{"formula": "hydroxylated monoclinic HfO2(-111), with 2.3 terminal OH and 2.3 bridging OH per nm²", "case": "O atom (in H2O2Zr; bonded to H and Zr) of the adsorbed product of the step O-H* + O-Zr(OH)3* → (O)2Zr(OH)2* + H2O (earlier: ZrCl4 binds at O-H and loses Cl as HCl, then H2O replaces the grafted group's Cl with OH, releasing HCl (three times)), coverage 0.76 per nm²", "xc": "r2SCAN on r2SCAN+rVV10 geometries", "remark": "the product may have lower forms", "Q_Bader of O (ground state) [e]": -1.29, "Q_Bader of O (final state, incl. core-hole charge) [e]": -0.80, "ΔN_Bader of the adsorbate (core-hole state minus ground state, overestimates charge transfer)": 0.27}
{"formula": "monoclinic zirconia", "case": "Y-vacancy pair (Y_Zr–Va_O), charge +1, on the O site with 3 Zr at 2.05 to 2.16 Å", "xc": "DFT-r2SCAN", "Bader effective charge of an individual O atom at a distance of 4.1 Å from the defect center [e]": -1.36, "Bader effective charge of an individual Zr atom at a distance of 4.4 Å from the defect center [e]": 2.66, "Bader effective charge of an individual O atom at a distance of 4.6 Å from the defect center [e]": -1.34, "Bader effective charge of an individual O atom at a distance of 5.2 Å from the defect center [e]": -1.34, "Bader effective charge of an individual Zr atom at a distance of 5.3 Å from the defect center [e]": 2.66}